First-principles data

When a Cs2 Si1 Zn1(010) slab (Cmcm, orthorhombic) (film thickness 7.8 Å) is calculated with r2SCAN, the vacuum work function is 1.5 eV.

When a Ru4 Ti3 Zn1(112̄0) slab (R3̄m, rhombohedral) (film thickness 10.7 Å) is calculated with r2SCAN, the mean nearest-neighbour distance is 2.553 angstrom, the height difference between the highest and lowest nuclei in the film is 8.830 angstrom and the shortest nearest-neighbor distance is 2.480 angstrom.

When a film with its surfaces parallel to the (010) planes of Ba1 In5 Rh2 (thickness ≈ 8 Å, indices referred to the ordered cell, Mg substituted for the outermost In) is calculated with PBEsol, the mean nearest-neighbour distance is 2.739 angstrom, the thickness t measured between outermost atomic centres is 6.673 angstrom and the nearest-neighbor distance between a substituted site and the rest of the film is 2.634 angstrom.

We ran PBEsol on a F6 Ni2 Sr1(112̄0) slab (P3̄1m, trigonal) (film thickness 10.4 Å) and found that its ionization potential (IP) is 5.9 eV.

We ran r2SCAN-L on a Ni5 Si2(110) slab (Cccm, orthorhombic) (film thickness 10.0 Å) (remark: doubtful: it includes the strain energy of another functional's geometry) and found that its surface energy σ is 1.8 J m⁻².

We ran r2SCAN+rVV10 on a neutral missing chromium atom (VCr) in a sheet of Cr2 Pd1 Te6 (supercell size: 36 atoms, reference: pure elements) (remark: doubtful: it includes the strain energy of another functional's geometry) and found that its formation energy E_f is 2.5 eV.

When Nb8Fe (Fmmm) is calculated with PBEsol, the density of states within about 0.2 eV of the Fermi energy is 0.982 states/eV per atom, the VRH shear modulus G is 48.88 GPa, the Hill Young's modulus EH is 135.1 GPa, the Poisson's ratio (Hill) is 0.382, the polycrystalline longitudinal elastic wave velocity vl is 5.382 km/s and the aggregate shear-wave velocity VS is 2.348 km/s.

When a Ba1 Cr1 S3(101̄0) slab (P6₃/mmc, hexagonal) (film thickness 17.1 Å) is calculated with PBEsol, the density of states within about 0.2 eV of the Fermi energy is 0.663 states/eV per atom, the spin polarisation near the Fermi level is 67.58 % and the highest spin magnetic moment among all atomic sites is 1.737 Bohr magnetons.

When TlInCl6 (C2) is calculated with r2SCAN+D3(BJ), the electron effective mass m* is 0.84 m0.

When an yttrium atom occupying a hafnium lattice site (YHf) (site 2 of 3) in Al2 C2 Hf3 Ta1 (P3m1, trigonal) (1/12 substitution) is calculated with r2SCAN, the substitutional energy is 1.4 eV.

When a neutral missing germanium atom (VGe) (site 1 of 7) in ordered Sn₀.₅Ge₀.₅ (R3m, rhombohedral) (supercell size: 42 atoms) is calculated with rev-vdW-DF2, the density of states within about 0.4 eV of the Fermi energy is 0.220 states/eV per atom.

We ran PET-OMAD-S (machine-learned potential) on a neutral iridium antisite on the magnesium site (IrMg) (next to 2 Ir and 7 Mg) in Ir1 Mg6 (Cmcm, orthorhombic) (42-atom host supercell, Ir-rich regime) and found that its formation energy E_f is 0.6 eV.

When a silver atom occupying a mercury lattice site (AgHg) in ordered Mg₀.₅Hg₀.₅O (R3̄m, rhombohedral) (1/13 substitution) is calculated with r2SCAN, the cell length a is 3.188 angstrom, the lattice constant c is 18.07 angstrom, the average bond length at the dopant site (2 nearest neighbors) is 1.976 angstrom and the lattice volume change on a per-atom basis is -0.570 %.

When C1 Mo1 N2 Nb2 (P3m1, trigonal) is calculated with optB88-vdW, the density of states within about 0.4 eV of the Fermi energy is 0.230 states/eV per atom.

We ran r2SCAN on a Cu4 Hf1 Zn4(110) slab (I4/mmm, tetragonal) (film thickness 11.9 Å) and found that its vacuum work function is 4.5 eV.

We ran SCAN on Pb substituting for Mg in CaMg2Pd9 (P4/mmm) (1 in 4) (remark: doubtful: it includes the strain energy of another functional's geometry) and found that its substitutional energy is 0.9 eV.

When Sr2SeH2 (C2/m) is calculated with HSE06, the electron effective mass m* is 0.40 m0.

When a neutral Al-on-Ir antisite (8-fold site) in TaIr5Al4 (P4/mmm) (40-atom cell) is calculated with SCAN+rVV10, the density of states within about 0.4 eV of the Fermi energy is 0.219 states/eV per atom.

We ran r2SCAN on Cu2 Sn3 (P6₃/mmc, hexagonal) and found that its volume is 21 A^3/atom.

When Ge substituting for Si in SrRhCoSi2 (I-4m2) (1 in 10) is calculated with rVV10 (remark: doubtful: it includes the strain energy of another functional's geometry), the substitutional energy is 0.3 eV.

We ran r2SCAN on TbAgTe2 (P-421m) (remark: not the ground state) and found that its highest spin magnetic moment among all atomic sites is 5.786 Bohr magnetons.

We ran TM on a neutral missing lanthanum atom (VLa) (3-fold site) in La8 Sb5 Si1 (I4̄, tetragonal) (supercell size: 28 atoms, reference: pure elements) (remark: doubtful: it includes the strain energy of another functional's geometry) and found that its formation energy E_f is 2.5 eV.

We ran RS-DDH on neutral interstitial oxygen (Oᵢ) in hexagonal La₂O₃ (supercell size: 30 atoms) and found that its calculated largest energy gap near the Fermi level is 5.628 eV and its calculated gap between the highest occupied and lowest unoccupied levels is 5.628 eV. Experimentally, undoped La2O3 (P-3m1) has a band gap of 5.4 eV.

When an As1 Ga2 In2 N3(112̄0) slab (R3m, rhombohedral) (film thickness 5.3 Å) is calculated with HSE06, the calculated bandgap energy is 1.0 eV.